Simulation summary

- α-quartz germanium(IV) oxide, K_i: DD-RSH-CAM (remark: a lower state may be missing; a further charge may be stable; this method missed its lab check) highest stable charge state 1 e, lowest value of q among the stable charge states 0.00 e
- ordered AlSb0.5As0.5 in P-4m2, Si_As, ordered phase of the alloy: DD-RSH-CAM (remark: this method missed its lab check) highest stable charge state 0.00 e, lowest value of q among the stable charge states -1 e
- luzonite-type Ga0.75Al0.25As, Si_Al, ordered phase of the alloy: r2SCAN with HSE06 band edges (remark: this method missed its lab check) highest stable charge state 1 e, lowest value of q among the stable charge states 0.00 e
- YAl3N4 in Cm, Se_N, chemically ordered alloy, 2a site, 4 Al neighbors, mean bond length 2.02 Å: HSE (remark: a further charge may be stable; this method missed its lab check) highest stable charge state 1 e, lowest value of q among the stable charge states 0.00 e
- 2H-molybdenum(IV) selenide, Co_Mo: r2SCAN+rVV10 with HSE06 band edges (remark: this method missed its lab check) highest stable charge state 1 e, lowest value of q among the stable charge states -2 e
- ordered GeSe0.75S0.25 in P-1, Sb_S, ordered phase of the alloy: HSE (remark: a further charge may be stable; not checked against measurements) highest stable charge state 0.00 e, lowest value of q among the stable charge states -1 e
- ordered AlSb0.75As0.25 in P-43m, Ba_Al, ordered phase of the alloy: HSE (remark: a charge may not be stable; a further charge may be stable; not checked against measurements) highest stable charge state 1 e
- B-diniobium pentoxide, Pt_Nb: HSE (remark: a further charge may be stable) highest stable charge state 2 e
- GaAlSb2 in P-4m2, Se on Sb's site, an ordered alloy: HSE (remark: this method missed its lab check) highest stable charge state 1 e, lowest value of q among the stable charge states 0.00 e
- GaAl3P4 in P-43m, Cd on Al's site, an ordered alloy: r2SCAN with HSE06 band edges (remark: this method missed its lab check) highest stable charge state 0.00 e, lowest value of q among the stable charge states -1 e
- ordered Mg0.75Cd0.25Te in P-43m, As_Cd, ordered phase of the alloy: HSE (remark: a charge may not be stable; a further charge may be stable) highest stable charge state 1 e
- wurtzite cadmium(II) selenide, Mn_i: r2SCAN+rVV10 with HSE06 band edges (remark: a lower state may be missing; a further charge may be stable) highest stable charge state 2 e, lowest value of q among the stable charge states 0.00 e
- ordered GeSe0.25S0.75 in P-1, Mo_Ge, alloy with ordered site occupancy, 2i crystallographic site with 3 adjacent sulfur atoms, 2.44 Å away on average: HSE highest stable charge state 1 e
- cubic boron monoarsenide, Ir_B: DD-RSH-CAM (remark: a charge may not be stable) highest stable charge state 2 e
- ordered In0.25Al0.75P in P-43m, Ru_i, ordered phase of the alloy: DD-RSH-CAM (remark: a lower state may be missing; a further charge may be stable; this method missed its lab check) highest stable charge state 2 e
- ordered Ga0.75Al0.25P in P-43m, Sr_Ga, ordered phase of the alloy: HSE (remark: not checked against measurements) highest stable charge state 0.00 e, lowest value of q among the stable charge states -1 e